formula & space group & system & theory & calculated band gap [eV] \\
\hline
Y₂InSc₃N₆ & #47 & - & PBEsol & 0.42 \\
CaInAlF6 & P312 & - & optPBE-vdW & 4.18 \\
PtSnZr₂Se₈ & #156 & +3% biaxial strain in the (0001) plane, other dimensions held & BEEF-vdW & 0.26 \\
Sn₂SrN₂ & #166 & - & HSE06+D3(BJ) & 1.57 \\
CdSiPAs & #24 & - & CAM-B3LYP & 4.44 \\
IrRu₂V₃ & #12 & on the lattice of V3Co2Ir & rVV10 & 0.00 \\
Ca4TaNbAs6 & C2 & - & HSE06 & 0.00 \\
SrBa₂O₃ & #71 & +3% uniaxial strain along [010] & LDA & 2.28 \\
Sn₄SeTe₃ & #166 & - & r2SCAN & 0.00 \\
MnCrCaP₂ & #119 & -3% biaxial strain in the (100) plane & HSE06 & 0.00 \\
Bi₂Te₂O₇ & #12 & +2% uniaxial strain along [100], other dimensions held & DSH & 4.49 \\
Zn₃CdMg₂Te₆ & #156 & - & DD-r2SCANH & 2.47 \\